Computed values

GeTiO<sub>4</sub> (space group C222<sub>1</sub>, No. 20), at the lattice parameters of GeSiO<sub>4</sub> by HSE06 => calculated minimum direct energy gap 5.988 eV
MgZn<sub>2</sub>O<sub>3</sub> (space group P-3m1, No. 164) by PET-OMAD-S (machine-learned potential) => atomic volume 9.6 Å3/atom
Y<sub>2</sub>Fe<sub>4</sub>Si<sub>3</sub>Ge (space group Amm2, No. 38), +2.4% biaxial strain parallel to (001), zero out-of-plane strain by PET-OMat-S (machine-learned potential) (remark: without LO-TO splitting) => ω<sub>max</sub>(Γ) 390 cm⁻¹
La<sub>3</sub>As<sub>2</sub>Sb (space group P-3m1, No. 164) by r2SCAN (remark: without LO-TO splitting) => ω<sub>max</sub>(Γ) 181 cm⁻¹
NbBTe (space group R-3m, No. 166) by optB86b-vdW => density of states N(E) averaged over approximately E<sub>F</sub> ± 0.2 eV 0.183 states/eV per atom
RbTlTe (space group R3m, No. 160) by PBEsol on HSE06 bands+SOC => spherically averaged electron mobility μ<sub>n</sub> (300 K) 40.35 cm²/Vs, in-plane (basal) electron mobility at 300 K 40.01 cm²/Vs, μ<sub>n</sub> (∥ c, T = 300 K) 41.03 cm²/Vs, 300 K hole mobility μ<sub>p</sub>, avg. over crystal directions 19.45 cm²/Vs, hole mobility perpendicular to the c axis at 300 K 17.69 cm²/Vs, 300 K hole mobility along the crystallographic c axis 22.97 cm²/Vs
2H-Ge, biaxial ε<sub>∥</sub> = +1.6%, (0001) plane by GFN1-xTB (tight binding) => calculated electronic band gap 0.00 eV
InGa2Al3Sb6 (space group P3m1) by PET-OMat-S (machine-learned potential) => lowest ω<sub>opt</sub>(Γ) (< 0 if imaginary) 25.96 cm⁻¹, isotropic average of the lattice thermal conductivity tensor at 300 K 11.91 W/(m K), 300 K lattice thermal conductivity (LTC) transverse to the c axis 13.35 W/(m K), κ<sub>L</sub>,c(300 K) 9.045 W/(m K), directionally averaged lattice thermal conductivity at 300 K without isotope scattering 12.05 W/(m K)
BaSr<sub>2</sub>CaTe<sub>4</sub> (space group Cmmm, No. 65) by HSE06 => calculated electronic band gap 2.32 eV
tetrataenite (NiFe), biaxial ε<sub>∥</sub> = +0.5%, (110) plane by LAK (remark: doubtful) => avg. Fermi velocity v<sub>F</sub> 4.471 10⁵ m/s
VMoSi<sub>2</sub>C<sub>4</sub> (space group P3m1, No. 156) by PBEsol => density of states N(E) averaged over approximately E<sub>F</sub> ± 0.2 eV 0.455 states/eV per atom, G<sub>VRH</sub> 84.41 GPa, Hill-averaged Young's modulus 225.0 GPa, C<sub>11</sub> 352.0 GPa, C<sub>12</sub> 141.5 GPa, C<sub>13</sub> 157.1 GPa
Ti<sub>4</sub>NiAl (space group I422, No. 97) by r2SCAN => calculated electronic band gap 0.00 eV
CaAgRhH<sub>6</sub> (space group F-43m, No. 216) by HSE06 => calculated minimum direct energy gap 4.646 eV
CsLiCdS<sub>2</sub> (space group P3m1, No. 156) by TPSSh => calculated minimum direct energy gap 2.472 eV
Ba2CaF6 (space group Immm) by r2SCAN => cell length a 4.217 Å, unit-cell edge length b 5.993 Å, cell parameter along the c axis 12.50 Å, mass density 4.508 g cm⁻³, average nearest-neighbor distance ⟨d<sub>NN</sub>⟩ 2.462 Å, mean Ba–neighbor distance (8 nearest neighbors) 2.652 Å
PbZn<sub>4</sub>SSe<sub>4</sub> (space group I-4m2, No. 119) by HSE06 => calculated electronic band gap 1.70 eV
Sr2TeI2 (space group P-3m1) by rVV10 => atomic volume 42.1 Å3/atom
Cd<sub>4</sub>Mg<sub>3</sub>Se<sub>2</sub>Te<sub>5</sub> (space group R3m, No. 160) by AM05 => orientationally averaged effective hole mass (harmonic average) 0.303 mₑ
In<sub>3</sub>GaAlN<sub>5</sub> (space group R3m, No. 160), biaxial ε<sub>∥</sub> = +1.5%, (10-10) plane by r2SCAN (remark: without LO-TO splitting) => ω<sub>max</sub>(Γ) 759 cm⁻¹
Ca<sub>2</sub>Ir<sub>2</sub>ZnSi (space group P4mm, No. 99) by PBEsol => lowest ω<sub>opt</sub>(Γ) (< 0 if imaginary) 115.0 cm⁻¹
Ti<sub>4</sub>N<sub>3</sub> (space group R-3m, No. 166) by SOGGA => atomic volume 10.4 Å3/atom
WNbC<sub>2</sub> (space group R3m, No. 160) by HSE06 => lowest ω<sub>opt</sub>(Γ) (< 0 if imaginary) 165.1 cm⁻¹
Pb<sub>4</sub>Sn<sub>2</sub>S<sub>2</sub>Te<sub>3</sub>Se (space group C2, No. 5) by PET-OMat-S (machine-learned potential) => atomic volume 31.1 Å3/atom
Mg<sub>6</sub>SeS<sub>5</sub> (space group P-62m, No. 189) by PBEsol => atomic volume 18.0 Å3/atom